At the RPBE level, the (110) surface of Au2PbP2 [Cmcm] shows an energy of hydrogen adsorption with the revised Perdew–Burke–Ernzerhof (RPBE) functional of -0.23 eV, an energy of nitrogen adsorption with the revised Perdew–Burke–Ernzerhof (RPBE) functional of 0.81 eV and a difference in energy of adsorption (H minus N) at the GGA-RPBE level of -1.043 eV.

At the RPBE level, a (001)-oriented Cu2 Ti1 surface [Cmcm, orthorhombic] shows an energy of hydrogen adsorption with the revised Perdew–Burke–Ernzerhof (RPBE) functional of -0.082 eV, a CO adsorption energy (RPBE) of -1.14 eV and a RPBE adsorption energy of H relative to that of CO of 1.06 eV.

According to RPBE, a (20-1)-oriented C1 Re2 Si2 Th2 surface [C2/m, monoclinic] has an energy of hydrogen adsorption with the revised Perdew–Burke–Ernzerhof (RPBE) functional of -0.526 eV.

According to RPBE, a (001)-oriented Fe5 Pt1 surface [Cmmm, orthorhombic] has an energy of hydrogen adsorption with the revised Perdew–Burke–Ernzerhof (RPBE) functional of -0.54 eV, a CH₃ adsorption energy (RPBE) of 0.58 eV and a RPBE adsorption energy of H relative to that of CH₃ of -1.12 eV.